Calculated properties

Q: What does r2SCAN meta-GGA give for Mo2NiW2 (P1)?
A: The DOS within ~0.2 eV of E_F is 0.950 states/eV per atom.

Task: estimate the GGA-PBEsol result for Cu3FeTa4 (P4/mmm).
Answer: DOS within ~0.2 eV of E_F 1.012 states/eV per atom, isotropic shear modulus μ (Hill approximation) 54.71 GPa, Hill-averaged Young's modulus 150.7 GPa, elastic stiffness constant C11 254.7 GPa, elastic stiffness constant C12 192.5 GPa and elastic stiffness constant C13 171.5 GPa

Q: What does optB88-vdW give for Ba3Zn2Sn4 (C2/m) (+2% biaxial strain in the (001) plane)?
A: The DOS within ~0.2 eV of E_F is 0.238 states/eV per atom.

Task: estimate the HSE06 hybrid DFT result for NZn4 (Pm-3m).
Answer: DOS within ~0.2 eV of E_F 0.227 states/eV per atom

Task: estimate the r2SCAN meta-GGA result for post-perovskite Fe2O3.
Answer: DOS within ~0.2 eV of E_F 0.232 states/eV per atom, spin polarisation near the Fermi level 56.49 % and largest local magnetic moment (spin contribution) 4.111 μB
Experimentally, Fe2O3 (hematite, R-3c) has an ordered moment of 4.9 μB (for Fe, bulk).

Task: estimate the GGA-PBEsol result for CrN4V2W (Cmmm).
Answer: DOS within ~0.2 eV of E_F 0.736 states/eV per atom, spin polarisation near the Fermi level -5.31 % and largest local magnetic moment (spin contribution) 2.061 μB

Task: estimate the AM05 result for Hf3Pb (Pm-3m).
Answer: DOS within ~0.2 eV of E_F 0.986 states/eV per atom and average electron speed at the Fermi level 2.993 10⁵ m/s

Q: What does r2SCAN meta-GGA give for CGeSi6 (Cmm2)?
A: The DOS within ~0.2 eV of E_F is 0.030 states/eV per atom.